compound; symmetry; system; method; result
Cu2BeGeS4; I-4; -; r2SCAN; average volume per atom 17 Å3/atom
Ba24Sr11ZnO36; Pm; (100)-oriented surface; r2SCAN; surface energy σ 0.5 J m-2